Simulation summary

When F₂ on hydroxylated wurtzite-phase ZnO(0001) carrying 5.6 μ-OH groups per nm² (coverage 0.92 per nm², reacted: split into 2 × F (on Zn), 1 F-F bond opened) is calculated with r2SCAN+rVV10 (remark: not checked against measurements; a self-trapped state could be lower; the gap nearly closes, so it's sensitive to the cell and method; the slab has an unscreened polarization field), the reactive adsorption energy from the gas (negative if exothermic) is -4.17 eV.
We ran rev-vdW-DF2 on GeH₄ on an otherwise clean Cu(100) surface (coverage 0.99 per nm², reacted: split into GeH3 (on Cu) and H (on Cu), 1 Ge-H bond opened) (remark: the same calculation in r2SCAN+rVV10 missed its lab check) and found that its reactive adsorption energy from the gas (negative if exothermic) is -1.05 eV.
We ran rev-vdW-DF2//r2SCAN+rVV10 on H2O2 adsorbed on bare Cu2O(111) (coverage 0.81 per nm², reacted: split into 2 × OH (on Cu), 1 O-O bond opened) (remark: other products may be lower) and found that its reactive adsorption energy from the gas (negative if exothermic) is -3.05 eV.
We ran ωB97M-V//r2SCAN+rVV10 on MeOH adsorbed on bare amorphous HfO2 (coverage 0.84 per nm², reacted: split into CH3O (on Hf) and H (on O), 1 O-H bond opened) (remark: not checked against measurements; one small patch, and a learned potential made the glass; other products may be lower) and found that its reactive adsorption energy from the gas (negative if exothermic) is -2.36 eV.
When InMe3 adsorbed on bare tetragonal W2N(001), of the β-Mo2N type (coverage 0.68 per nm², reacted: split into InCH3 (on W) and 2 × CH3 (on W), 2 In-C bonds opened) is calculated with vdW-DF2 (remark: the same calculation in r2SCAN+rVV10 missed its lab check; the clean slab has a lower form in this method; the surface is metastable, as it has a lower form), the reactive adsorption energy from the gas (negative if exothermic) is -3.18 eV.
When adsorbed MoCl₅ on clean GaN(101̄0) (coverage 1.01 per nm², reacted: split into MoCl3 (on Ga and N) and 2 × Cl (on Ga), 2 Mo-Cl bonds opened) is calculated with rev-vdW-DF2//r2SCAN+rVV10 (remark: not checked against measurements; other products may be lower), the reactive adsorption energy from the gas (negative if exothermic) is -4.37 eV.
When HBr adsorbed on bare monoclinic ZrO2(001) (coverage 0.93 per nm², reacted: split into Br (on Zr) and H (on O), 1 Br-H bond opened) is calculated with HSE06-D3//r2SCAN+rVV10 (remark: not checked against measurements; the surface is metastable, as it has a lower form), the reactive adsorption energy from the gas (negative if exothermic) is -3.19 eV.
When SF6 adsorbed on bare In0.5Ga0.5As(110) (coverage 0.69 per nm², reacted: split into SF3 (unbound), F (on In), F (on As) and F (on Ga), 3 S-F bonds opened) is calculated with HSE06-D3//r2SCAN+rVV10 (remark: the same calculation in r2SCAN+rVV10 missed its lab check; the alloy is an ordered stand-in; other products may be lower), the reactive adsorption energy from the gas (negative if exothermic) is -2.26 eV.
When O₃ adsorbate on Ge(110) with a complete Ge–H termination layer (coverage 0.74 per nm², reacted: split into O2 (on Ge) and O (on Ge), 1 O-O bond opened) is calculated with r2SCAN+rVV10 (remark: not checked against measurements; other products may be lower), the reactive adsorption energy from the gas (negative if exothermic) is -4.66 eV.
We ran rev-vdW-DF2//r2SCAN+rVV10 on CH₂ adsorbed on α-cristobalite SiO₂(101) with a mixed termination of 2.4 trimethylsiloxy and 2.4 OH nm⁻² (coverage 0.61 per nm², reacted: C2H5 (with CH3 from the surface, on Si)) (remark: not checked against measurements; one of several forms of this termination; other products may be lower) and found that its reactive adsorption energy from the gas (negative if exothermic) is -4.44 eV.
We ran rev-vdW-DF2 on a trimethylindium molecule adsorbed on the bare (100) surface of ZrN (coverage 0.73 per nm², reacted: split into InC2H6 (on N and Zr) and CH3 (on Zr), 1 In-C bond opened) (remark: the same calculation in r2SCAN+rVV10 missed its lab check; other products may be lower) and found that its reactive adsorption energy from the gas (negative if exothermic) is -1.75 eV.
We ran RPBE-D3//r2SCAN+rVV10 on GaMe3 adsorbed on bare β-Si3N4(10-10) (coverage 0.76 per nm², reacted: split into GaCH3 (on N) and 2 × CH3 (on Si), 2 Ga-C bonds opened) (remark: not checked against measurements; other products may be lower) and found that its reactive adsorption energy from the gas (negative if exothermic) is -6.70 eV.
We ran rev-vdW-DF2//r2SCAN+rVV10 on acetic acid adsorbed on bare amorphous Al2O3 (coverage 0.90 per nm², reacted: split into C2H3O2 (on Al) and H (on O), 1 O-H bond opened) (remark: not checked against measurements; one small patch, and a learned potential made the glass; other products may be lower) and found that its reactive adsorption energy from the gas (negative if exothermic) is -2.26 eV.
We ran r2SCAN+rVV10 on ClF3 adsorbed on Si0.5Ge0.5(100)-(2×1), with one Cl on each dimer atom (coverage 0.82 per nm², reacted: split into Cl (on Si) and 3 × F (on Si), 3 Cl-F bonds opened) (remark: not checked against measurements; one random arrangement of the alloy; other products may be lower) and found that its reactive adsorption energy from the gas (negative if exothermic) is -10.65 eV.
When acetic acid adsorbed on bare IrO2(110) (coverage 0.83 per nm², reacted: split into C2H3O2 (on Ir) and H (on O), 1 O-H bond opened) is calculated with rev-vdW-DF2 (remark: the same calculation in r2SCAN+rVV10 missed its lab check; the thin slab distorts; other products may be lower), the reactive adsorption energy from the gas (negative if exothermic) is -3.45 eV.
We ran rev-vdW-DF2//r2SCAN+rVV10 on SiH3(NMe2) adsorbed on bare Si(111), with adatoms and rest atoms (2×2) (coverage 0.65 per nm², reacted: split into SiH3 (on Si) and C2H6N (on Si), 1 Si-N bond opened) (remark: the same calculation in r2SCAN+rVV10 missed its lab check; other products may be lower) and found that its reactive adsorption energy from the gas (negative if exothermic) is -1.97 eV.